Within PBE, CsNiAs2Te7 [C2] is found to have a formation energy of -0.12 eV/atom.

ZnSiN2 [R3m, #160] was studied in PBEsol, where its formation energy equals -0.77 eV/atom.

TiBiAl2O6 [R32, #155] was studied in MACE-MPA-0 (machine-learned potential), where its formation energy equals -2.49 eV/atom.

Ge3S2Se [P-3m1] was studied in AM05, where its formation energy equals -0.26 eV/atom.

CaAl2HfO6 [Imm2, #44] was studied in PBEsol, where its formation energy equals -3.21 eV/atom.

Within PET-MAD-S 1.6 (machine-learned potential), InGa3AlP5 [R3m, #160] is found to have a formation energy of -0.51 eV/atom.

Na4Au2CSe [Amm2, #38] was studied in PBE+D3(BJ), where its formation energy equals -0.13 eV/atom.

Within LDA, Ta2Si3C2Ge3 [R3m, #160] (remark: doubtful: it includes the strain energy of another functional's geometry) is found to have a formation energy of 0.34 eV/atom.